Calculated properties

* CH3OH* + O* → CH3O* + OH* on Ru(0001) (5.9 O/nm² precoverage), simulation cell of 1.02 nm² in the surface plane: harmonic transition-state theory on RPBE//rev-vdW-DF2 lg(k_f/s⁻¹) at 200 °C, site-normalised, unit coverages 9.0, lg(k_f/s⁻¹) at 300 °C, site-normalised, unit coverages 9.8, lg(k_f/s⁻¹) at 400 °C, site-normalised, unit coverages 10.3, log10 of the site-normalized backward rate constant in s⁻¹ at unit coverages, 300 °C 13.1
* the reaction Cu(hfac)(vtms)* → Cu(CF3C(O)CC(CF3)O)(vtms)* + H* on Al/Cu-terminated θ-CuAl2(101), hfac: hexafluoroacetylacetonate, vtms: vinyltrimethylsilane, SiC5H12: harmonic transition-state theory on optB88-vdW//rev-vdW-DF2 (remark: the same calculation in rev-vdW-DF2 missed its lab check on barriers; a much lower path may exist) log10(k_1/s⁻¹), forward step, T = 200 °C -4.7, log10(k_1/s⁻¹), forward step, T = 300 °C -1.5, log10(k_1/s⁻¹), forward step, T = 400 °C 0.7, log10 of the reaction probability per incident gas molecule at 300 °C 0.0
* reaction MoH2(EtCp)2* + O* → MoH2(EtCp)* + cyclo[C(CH2CH3)(O)CHCHCHCH]* on Mo(110) precovered with 9.1 O per nm², simulation cell of 1.75 nm² in the surface plane: harmonic transition-state theory on optB88-vdW//rev-vdW-DF2 (remark: the same calculation in rev-vdW-DF2 missed its lab check on clean surfaces' barriers; an adsorbate's ring lies on the surface, and has nearly left its metal; the barrier may be too low, as DFT didn't follow the whole path; DFT didn't follow the whole path; may be too fast, as any rise to the separated fragments isn't counted) lg(k_f/s⁻¹) at 200 °C, site-normalised, unit coverages -8.5, lg(k_f/s⁻¹) at 300 °C, site-normalised, unit coverages -5.0, lg(k_f/s⁻¹) at 400 °C, site-normalised, unit coverages -2.5
* the reaction AlH(CH3)2* → AlH(CH3)* + CH3* on Al/Ni-terminated NiAl(110) precovered with 2.4 (Cp) per nm², 1.64 nm² cell: harmonic transition-state theory on RPBE//rev-vdW-DF2 (remark: the layer rearranges into a higher form than its reference, and a lower one may exist; the search may have missed a lower arrangement of the layer) log10(k_1/s⁻¹), forward step, T = 200 °C 5.7, log10(k_1/s⁻¹), forward step, T = 300 °C 7.0, log10(k_1/s⁻¹), forward step, T = 400 °C 7.8
* reaction NiCp(NO)* → Ni(NO)* + (Cp)* on Ni/Si-terminated NiSi(111) precovered with 2.6 H per nm², simulation cell of 1.16 nm² in the surface plane: harmonic transition-state theory on RPBE//rev-vdW-DF2 (remark: DFT didn't follow the whole path; may be too fast, as any rise to the separated fragments isn't counted) log10(k_1/s⁻¹), forward step, T = 200 °C 3.2, log10(k_1/s⁻¹), forward step, T = 300 °C 4.9, log10(k_1/s⁻¹), forward step, T = 400 °C 6.1, log10 of the reactive uptake coefficient at 300 °C, excluding site blocking by the layer -8.9
* reaction ZrCp2Cl* + AlH3Cl* → ZrHCp2Cl* + AlH2Cl* on Al-terminated D023-ZrAl3(110): harmonic transition-state theory on r2SCAN+rVV10//rev-vdW-DF2 (remark: the same calculation in rev-vdW-DF2 missed its lab check on barriers; the path may rise further; the barrier may be far too high, as the path may not begin at the reactant's lowest pose; only an estimate, as no saddle converged; further bonds break past the saddle) lg(k_f/s⁻¹) at 200 °C, site-normalised, unit coverages 5.0, lg(k_f/s⁻¹) at 300 °C, site-normalised, unit coverages 6.4, lg(k_f/s⁻¹) at 400 °C, site-normalised, unit coverages 7.4, log10 of the site-normalized backward rate constant in s⁻¹ at unit coverages, 300 °C 1.5
* reaction N2* → 2 N* on Si-terminated NbSi2(10-12) precovered with 5.9 N per nm², simulation cell of 1.53 nm² in the surface plane: harmonic transition-state theory on RPBE//rev-vdW-DF2 (remark: the surface itself rearranges; the layer rearranges into a lower form than its reference; counts from the reactant's rearranged layer; the reactant is unbound in this method, so this means little) log10(k_1/s⁻¹), forward step, T = 200 °C 4.5, log10(k_1/s⁻¹), forward step, T = 300 °C 6.1, log10(k_1/s⁻¹), forward step, T = 400 °C 7.1
* HCOOH* + F* → HCOO* + HF* on Ir(211) (12.8 F/nm² precoverage), simulation cell of 1.09 nm² in the surface plane: harmonic transition-state theory on optB88-vdW//rev-vdW-DF2 (remark: the same calculation in rev-vdW-DF2 missed its lab check on clean surfaces' barriers; the layer rearranges into a higher form than its reference, and a lower one may exist) lg(k_f/s⁻¹) at 200 °C, site-normalised, unit coverages 2.5, lg(k_f/s⁻¹) at 300 °C, site-normalised, unit coverages 4.4, lg(k_f/s⁻¹) at 400 °C, site-normalised, unit coverages 5.7
* the reaction SiBr3* → SiBr2* + Br* on Si-terminated Mo5Si3(110): harmonic transition-state theory on RPBE//rev-vdW-DF2 (remark: further bonds break past the saddle) log10(k_1/s⁻¹), forward step, T = 200 °C 11.7, log10(k_1/s⁻¹), forward step, T = 300 °C 11.9, log10(k_1/s⁻¹), forward step, T = 400 °C 12.0, log10 of the site-normalized backward rate constant in s⁻¹ at unit coverages, 300 °C -0.5
* the reaction MoCl4* + H* → MoCl3* + HCl* on Si-terminated Mo3Si(110) precovered with 14.8 H per nm², 1.35 nm² cell: harmonic transition-state theory on RPBE//rev-vdW-DF2 (remark: an adsorbed state may be short-lived; the layer rearranges into a higher form than its reference, and a lower one may exist; the barrier may be too low, as DFT didn't follow the whole path; only an estimate, as no saddle converged; may be too fast, as any rise to the separated fragments isn't counted) lg(k_f/s⁻¹) at 200 °C, site-normalised, unit coverages -11.3, lg(k_f/s⁻¹) at 300 °C, site-normalised, unit coverages -7.0, lg(k_f/s⁻¹) at 400 °C, site-normalised, unit coverages -4.0
* the reaction AlFI2* → AlFI* + I* on Al-terminated Ni2Al3(10-11): harmonic transition-state theory on r2SCAN+rVV10//rev-vdW-DF2 (remark: the same calculation in rev-vdW-DF2 missed its lab check on barriers) log10(k_1/s⁻¹), forward step, T = 200 °C 9.4, log10(k_1/s⁻¹), forward step, T = 300 °C 9.9, log10(k_1/s⁻¹), forward step, T = 400 °C 10.2, log10 of the site-normalized backward rate constant in s⁻¹ at unit coverages, 300 °C 9.6, log10 of the reaction probability per incident gas molecule at 300 °C 0.0
* the reaction Co(CO)4* → Co(CO)3* + CO* on Co/Si-terminated CoSi(100) precovered with 2.6 N(CH3)2 per nm², 1.17 nm² cell: harmonic transition-state theory on r2SCAN+rVV10//rev-vdW-DF2 (remark: the same calculation in rev-vdW-DF2 missed its lab check on clean surfaces' barriers; the energy of spin polarization is rev-vdW-DF2's; an adsorbed state may be short-lived; it may split as it lands; the barrier may be too high, as the path starts above the reactants' lowest state; the saddle is mainly another motion than the bond's breaking; the slab's lower magnetic state isn't used; may be too fast, as any rise to the separated fragments isn't counted) log10(k_1/s⁻¹), forward step, T = 200 °C 8.3, log10(k_1/s⁻¹), forward step, T = 300 °C 9.0, log10(k_1/s⁻¹), forward step, T = 400 °C 9.5
* CH3I(ads) → CH3(ads) + I(ads) on tetragonal MoSi2(110) (Mo/Si termination): harmonic transition-state theory on RPBE//rev-vdW-DF2 log10(k_1/s⁻¹), forward step, T = 200 °C 4.1, log10(k_1/s⁻¹), forward step, T = 300 °C 5.6, log10(k_1/s⁻¹), forward step, T = 400 °C 6.6, log10 of the site-normalized backward rate constant in s⁻¹ at unit coverages, 300 °C -0.7, log10 of the reaction probability per incident gas molecule at 300 °C -7.1
* the reaction Hf(N(CH3)2)2Cp(NH)* + H* → Hf(N(CH3)2)Cp(NH)* + HN(CH3)2* on Hf/N-terminated HfN(100): harmonic transition-state theory on RPBE//rev-vdW-DF2 (remark: the barrier may be far too high, as the path may not begin at the reactant's lowest pose) lg(k_f/s⁻¹) at 200 °C, site-normalised, unit coverages -7.7, lg(k_f/s⁻¹) at 300 °C, site-normalised, unit coverages -4.1, lg(k_f/s⁻¹) at 400 °C, site-normalised, unit coverages -1.5, log10 of the site-normalized backward rate constant in s⁻¹ at unit coverages, 300 °C -4.7
* Pt(cyclo-CCHCHCHCH)* → Pt* + cyclo-CCHCHCHCH* on Pt(111): harmonic transition-state theory on RPBE//rev-vdW-DF2 (remark: an adsorbate's ring lies on the surface, and has nearly left its metal; the saddle has no imaginary mode on a rigid slab) log10(k_1/s⁻¹), forward step, T = 200 °C 4.2, log10(k_1/s⁻¹), forward step, T = 300 °C 5.8, log10(k_1/s⁻¹), forward step, T = 400 °C 6.9
* reaction Co(iPr-dad)2* → Co(CH3CH(CH3)NCHCNCH(CH3)CH3)(iPr-dad)* + H* on Si-terminated CoSi2(111) precovered with 4.0 I per nm², 1.49 nm² cell, iPr-dad: 1,4-diisopropyl-1,4-diazabutadiene: harmonic transition-state theory on r2SCAN+rVV10//rev-vdW-DF2 (remark: the same calculation in rev-vdW-DF2 missed its lab check on clean surfaces' barriers; may be too fast, as any rise to the separated fragments isn't counted) log10(k_1/s⁻¹), forward step, T = 200 °C 7.7, log10(k_1/s⁻¹), forward step, T = 300 °C 8.6, log10(k_1/s⁻¹), forward step, T = 400 °C 9.3, log10 of the reactive uptake coefficient at 300 °C, excluding site blocking by the layer -5.4
* HI* dissociation into H* and I* on F-precovered, Si-terminated tetragonal WSi2(112) (14.5 F/nm²), simulation cell of 1.24 nm² in the surface plane: harmonic transition-state theory on RPBE//rev-vdW-DF2 (remark: the surface itself rearranges; the layer rearranges into a lower form than its reference; the layer has a lower arrangement that the search missed; counts from the reactant's rearranged layer; the top may be too high, as its layer is in a higher form than the reactant's; may include a further rebuilding of the surface) log10(k_1/s⁻¹), forward step, T = 200 °C -2.0, log10(k_1/s⁻¹), forward step, T = 300 °C 0.4, log10(k_1/s⁻¹), forward step, T = 400 °C 2.1
* dissociation of adsorbed CCCHO into adsorbed CHCC and O on Rh(100): harmonic transition-state theory on RPBE//rev-vdW-DF2 log10(k_1/s⁻¹), forward step, T = 200 °C 0.0, log10(k_1/s⁻¹), forward step, T = 300 °C 2.4, log10(k_1/s⁻¹), forward step, T = 400 °C 4.0, log10 of the site-normalized backward rate constant in s⁻¹ at unit coverages, 300 °C 6.0
* the reaction CH2CN* → CHCN* + H* on Al/Ru-terminated RuAl(110): harmonic transition-state theory on optB88-vdW//rev-vdW-DF2 (remark: the same calculation in rev-vdW-DF2 missed its lab check on barriers) log10(k_1/s⁻¹), forward step, T = 200 °C 4.5, log10(k_1/s⁻¹), forward step, T = 300 °C 6.0, log10(k_1/s⁻¹), forward step, T = 400 °C 7.1, log10 of the site-normalized backward rate constant in s⁻¹ at unit coverages, 300 °C 7.3
* the reaction TiCpCl2* → TiCpCl* + Cl* on Si-terminated TiSi(210) (axes b < c < a): harmonic transition-state theory on optB88-vdW//rev-vdW-DF2 (remark: the same calculation in rev-vdW-DF2 missed its lab check on barriers) log10(k_1/s⁻¹), forward step, T = 200 °C 8.1, log10(k_1/s⁻¹), forward step, T = 300 °C 8.9, log10(k_1/s⁻¹), forward step, T = 400 °C 9.5, log10 of the site-normalized backward rate constant in s⁻¹ at unit coverages, 300 °C 10.8
* the reaction Ta(N(CH3)2)5* + H* → Ta(N(CH3)2)4* + HN(CH3)2* on N-terminated ε-TaN(10-11): harmonic transition-state theory on rev-vdW-DF2 (remark: this method missed its lab check on barriers; the barrier may be far too high, as the path may not begin at the reactant's lowest pose; only an estimate, as no saddle converged) lg(k_f/s⁻¹) at 200 °C, site-normalised, unit coverages -4.4, lg(k_f/s⁻¹) at 300 °C, site-normalised, unit coverages -1.1, lg(k_f/s⁻¹) at 400 °C, site-normalised, unit coverages 1.1, log10 of the site-normalized backward rate constant in s⁻¹ at unit coverages, 300 °C -14.8
* SiH2Cl2* → SiHCl2* + H* on the Si-terminated NiSi2(111) surface with 5.2 CH2CHCH2/nm² preadsorbed, simulation cell of 1.15 nm² in the surface plane: harmonic transition-state theory on optB88-vdW//rev-vdW-DF2 (remark: the same calculation in rev-vdW-DF2 missed its lab check on clean surfaces' barriers; the surface itself rearranges; the layer has a lower arrangement that the search missed; the barrier may be too high, as the path starts above the reactants' lowest state; the layer rearranges into a higher form than its reference, and a lower one may exist; the search may have missed a lower arrangement of the layer) log10(k_1/s⁻¹), forward step, T = 200 °C -8.6, log10(k_1/s⁻¹), forward step, T = 300 °C -5.1, log10(k_1/s⁻¹), forward step, T = 400 °C -2.7, log10 of the site-normalized backward rate constant in s⁻¹ at unit coverages, 300 °C -3.6
* reaction Al(N(CH3)2)2(hfac)* → Al(N(CH3)2)(hfac)* + N(CH3)2* on Al/Cu-terminated η2-CuAl(001) (axes b < c < a), hfac: hexafluoroacetylacetonate: harmonic transition-state theory on RPBE//rev-vdW-DF2 log10(k_1/s⁻¹), forward step, T = 200 °C 7.1, log10(k_1/s⁻¹), forward step, T = 300 °C 8.0, log10(k_1/s⁻¹), forward step, T = 400 °C 8.7, log10 of the site-normalized backward rate constant in s⁻¹ at unit coverages, 300 °C 6.0, log10 of the reaction probability per incident gas molecule at 300 °C -3.7
* reaction Sc(Me-amd)3* → Sc(Me-amd)2* + Me-amd* on Sc/Si-terminated ScSi(010) (axes c < a < b), Me-amd: N,N'-dimethylacetamidinate: harmonic transition-state theory on RPBE//rev-vdW-DF2 (remark: DFT didn't follow the whole path) log10(k_1/s⁻¹), forward step, T = 200 °C 3.5, log10(k_1/s⁻¹), forward step, T = 300 °C 4.9, log10(k_1/s⁻¹), forward step, T = 400 °C 6.0, log10 of the site-normalized backward rate constant in s⁻¹ at unit coverages, 300 °C -5.5, log10 of the reaction probability per incident gas molecule at 300 °C -11.2
* reaction TiCpCl3* + SiCl3* → TiCpCl2* + SiCl4* on Si-terminated C49-TiSi2(021) (axes a < c < b): harmonic transition-state theory on rev-vdW-DF2 (remark: this method missed its lab check on barriers; an adsorbed state has a lower form, perhaps behind a barrier; a lower path, on which other bonds change too, may exist) lg(k_f/s⁻¹) at 200 °C, site-normalised, unit coverages -4.1, lg(k_f/s⁻¹) at 300 °C, site-normalised, unit coverages -1.3, lg(k_f/s⁻¹) at 400 °C, site-normalised, unit coverages 0.7
* reaction SiH3Cl* → SiH3* + Cl* on Ni-terminated δ-Ni2Si(100) (axes b < a < c) precovered with 5.7 Cl per nm², simulation cell of 1.05 nm² in the surface plane: harmonic transition-state theory on rev-vdW-DF2 (remark: this method missed its lab check on clean surfaces' barriers; the layer rearranges into a higher form than its reference, and a lower one may exist; the barrier may be too high, as the path starts above the reactants' lowest state) log10(k_1/s⁻¹), forward step, T = 200 °C 8.6, log10(k_1/s⁻¹), forward step, T = 300 °C 9.3, log10(k_1/s⁻¹), forward step, T = 400 °C 9.8
* SiI3CH3(ads) → CH3(ads) + SiI3(ads) on ZrSi2(021) (Si termination, axis order c < a < b): harmonic transition-state theory on rev-vdW-DF2 (remark: this method missed its lab check on barriers; the path may rise further; only an estimate, as no saddle converged; further bonds break past the saddle) log10(k_1/s⁻¹), forward step, T = 200 °C 11.3, log10(k_1/s⁻¹), forward step, T = 300 °C 11.5, log10(k_1/s⁻¹), forward step, T = 400 °C 11.7, log10 of the site-normalized backward rate constant in s⁻¹ at unit coverages, 300 °C 1.2, log10 of the reaction probability per incident gas molecule at 300 °C 0.0